DFT results

Sn2CdAs2 in R-3m; rev-vdW-DF2; volume: 24.9 Å³ per atom